We ran DFT-HSE06 on Ba3SrGa4Al2O12Te [Cm] (temperature: 300) and found that its phonon thermal conductivity κ_ph at room temperature in the best heat-conducting direction, calculated with HSE06 is 1.27 W m-1 K-1, its isotropic average of κ_l at room temperature in the absence of isotopic disorder (HSE06 Boltzmann transport calculation) is 1.18 W m-1 K-1, its 4ph share of the total scattering rate of heat-carrying phonons at room temperature (HSE06 phonon BTE) is 17.5 %, its phonon MFP at 50% of cumulative κ_L at room temperature from the HSE06 Boltzmann transport equation is 19.5 nm, its lattice thermal conductivity along the a axis at room temperature from the Boltzmann transport equation with HSE06 is 1.26 W m-1 K-1 and its lattice contribution to the thermal conductivity along b at room temperature (Boltzmann transport, HSE06 hybrid functional) is 1.18 W m-1 K-1.

We ran DFT-HSE06 on BaGa₂La₂O₈Pb [P2₁, monoclinic] (temperature: 300) and found that its phonon thermal conductivity κ_ph at room temperature in the best heat-conducting direction, calculated with HSE06 is 1.22 W m-1 K-1, its isotropic average of κ_l at room temperature in the absence of isotopic disorder (HSE06 Boltzmann transport calculation) is 1.16 W m-1 K-1, its 4ph share of the total scattering rate of heat-carrying phonons at room temperature (HSE06 phonon BTE) is 14.2 %, its phonon MFP at 50% of cumulative κ_L at room temperature from the HSE06 Boltzmann transport equation is 16.2 nm, its lattice thermal conductivity along the a axis at room temperature from the Boltzmann transport equation with HSE06 is 1.21 W m-1 K-1 and its lattice contribution to the thermal conductivity along b at room temperature (Boltzmann transport, HSE06 hybrid functional) is 1.19 W m-1 K-1.

When Sr2LaAgHf2Zr2O12 [P1] (temperature: 300) is calculated with DFT-HSE06, the phonon thermal conductivity κ_ph at room temperature in the best heat-conducting direction, calculated with HSE06 is 2.27 W m-1 K-1, the isotropic average of κ_l at room temperature in the absence of isotopic disorder (HSE06 Boltzmann transport calculation) is 2.08 W m-1 K-1, the 4ph share of the total scattering rate of heat-carrying phonons at room temperature (HSE06 phonon BTE) is 13.4 %, the phonon MFP at 50% of cumulative κ_L at room temperature from the HSE06 Boltzmann transport equation is 14.2 nm, the lattice thermal conductivity along the a axis at room temperature from the Boltzmann transport equation with HSE06 is 1.99 W m-1 K-1 and the lattice contribution to the thermal conductivity along b at room temperature (Boltzmann transport, HSE06 hybrid functional) is 2.01 W m-1 K-1.

When ordered Ba₀.₅Sr₁.₅ScGaO₅ [P1, triclinic] (temperature: 300) is calculated with DFT-HSE06, the phonon thermal conductivity κ_ph at room temperature in the best heat-conducting direction, calculated with HSE06 is 2.54 W m-1 K-1, the isotropic average of κ_l at room temperature in the absence of isotopic disorder (HSE06 Boltzmann transport calculation) is 2.41 W m-1 K-1, the 4ph share of the total scattering rate of heat-carrying phonons at room temperature (HSE06 phonon BTE) is 10.9 %, the phonon MFP at 50% of cumulative κ_L at room temperature from the HSE06 Boltzmann transport equation is 31.3 nm, the lattice thermal conductivity along the a axis at room temperature from the Boltzmann transport equation with HSE06 is 2.43 W m-1 K-1 and the lattice contribution to the thermal conductivity along b at room temperature (Boltzmann transport, HSE06 hybrid functional) is 2.54 W m-1 K-1.